Computed values

yttrium vanadium nitride Y3V2N6 in I4/mmm
functional: r2SCAN meta-GGA
CIE L*: 68
color coordinate a*: 1
color parameter b*: -2
colour coordinate C* (CIELAB): 2

Ba-Zn-Al compound BaZn2Al2 in I4/mmm
functional: r2SCAN meta-GGA
CIE L*: 78
color coordinate a*: 0.00
color parameter b*: 0.00
colour coordinate C* (CIELAB): 0.00

yttrium ruthenium indium carbide Y2RuInC in P4/mmm
functional: r2SCAN meta-GGA
CIE L*: 77
color coordinate a*: 1
color parameter b*: -5
colour coordinate C* (CIELAB): 5

Mg-Ag-In compound Mg3Ag12In in P4/mmm
functional: r2SCAN meta-GGA
CIE L*: 90
color coordinate a*: 7
color parameter b*: 13
colour coordinate C* (CIELAB): 15

TiIr3Al2 in P4/mmm
functional: r2SCAN meta-GGA
CIE L*: 75
color coordinate a*: 3
color parameter b*: 3
colour coordinate C* (CIELAB): 4

Ir-Au-Sn compound Ir2AuSn4 in R-3m
functional: r2SCAN meta-GGA
CIE L*: 77
color coordinate a*: -1
color parameter b*: 0.00
colour coordinate C* (CIELAB): 1

hafnium iron silicide Hf2Fe3Si in P63/mmc
functional: r2SCAN meta-GGA
CIE L*: 79
color coordinate a*: 2
color parameter b*: 1
colour coordinate C* (CIELAB): 2

TiIrPdZn in I-4m2
functional: r2SCAN meta-GGA
CIE L*: 78
color coordinate a*: 0.00
color parameter b*: 0.00
colour coordinate C* (CIELAB): 0.00

cubic Laves phase PuNi2
functional: r2SCAN meta-GGA
CIE L*: 80
color coordinate a*: 4
color parameter b*: 1
colour coordinate C* (CIELAB): 4

Nd-Ga compound Nd3Ga in Pm-3m
functional: r2SCAN meta-GGA
CIE L*: 85
color coordinate a*: -5
color parameter b*: 7
colour coordinate C* (CIELAB): 9

Sr-Pt-Cu-Sn compound Sr2Pt4CuSn3 in P-4m2
functional: r2SCAN meta-GGA
CIE L*: 77
color coordinate a*: -1
color parameter b*: 4
colour coordinate C* (CIELAB): 5

La-Ag-Zn compound LaAgZn2 in Fm-3m
functional: r2SCAN meta-GGA
CIE L*: 82
color coordinate a*: 0.00
color parameter b*: 7
colour coordinate C* (CIELAB): 7

Ni-Al compound Ni4Al in I4/m
functional: r2SCAN meta-GGA
CIE L*: 84
color coordinate a*: 0.00
color parameter b*: 2
colour coordinate C* (CIELAB): 2

zirconium iridium silicide Zr2IrSi2 in P4/mbm
functional: r2SCAN meta-GGA
CIE L*: 76
color coordinate a*: 0.00
color parameter b*: 0.00
colour coordinate C* (CIELAB): 0.00

Co-Ni-Cu-Ga compound CoNiCuGa in F-43m
functional: r2SCAN meta-GGA
CIE L*: 82
color coordinate a*: 1
color parameter b*: 11
colour coordinate C* (CIELAB): 11

strontium nickel germanide SrNiGe in Pnma
functional: r2SCAN meta-GGA
CIE L*: 72
color coordinate a*: 1
color parameter b*: 8
colour coordinate C* (CIELAB): 8

Y-Rh-Sn compound Y3Rh2Sn4 in C2/m
functional: r2SCAN meta-GGA
CIE L*: 75
color coordinate a*: 1
color parameter b*: 2
colour coordinate C* (CIELAB): 3

Sr-Ir-In compound SrIrIn in Pnma
functional: r2SCAN meta-GGA
CIE L*: 82
color coordinate a*: -2
color parameter b*: 3
colour coordinate C* (CIELAB): 3

silver zirconium nitride AgZr6N4 in Cmcm
functional: r2SCAN meta-GGA
CIE L*: 79
color coordinate a*: 0.00
color parameter b*: 6
colour coordinate C* (CIELAB): 6

Sc3Cu4Ge2Si2 in Immm
functional: r2SCAN meta-GGA
CIE L*: 77
color coordinate a*: -1
color parameter b*: 2
colour coordinate C* (CIELAB): 2

Sc-Ag-Al compound ScAg3Al2 in P63/mmc
functional: r2SCAN meta-GGA
CIE L*: 77
color coordinate a*: 3
color parameter b*: -1
colour coordinate C* (CIELAB): 3

Mg2NiZn3 in R-3m
functional: r2SCAN meta-GGA
CIE L*: 84
color coordinate a*: -3
color parameter b*: 0.00
colour coordinate C* (CIELAB): 3

In4Se5S in C2/m
functional: r2SCAN+rVV10
CIE L*: 63
color coordinate a*: 0.00
color parameter b*: -5
colour coordinate C* (CIELAB): 5

Ta-Mo-Pd compound Ta3Mo2Pd in P4/mmm
functional: r2SCAN meta-GGA
CIE L*: 83
color coordinate a*: -1
color parameter b*: 5
colour coordinate C* (CIELAB): 5